Simulation summary

Q: What does r2SCAN+rVV10 give for a reconstructed, initially bare β-Ga2O3(010) surface with 0.7 HF/nm² adsorbed (A = 1.37 nm² per surface cell) (remark: a rebuilt layer, which a real surface needn't reach)?
A: The ⟨q_Bader⟩, added H, CN_O = 1 is 0.65 e and the d(H-O), mean for added H bonded to 1 O is 0.993 Å.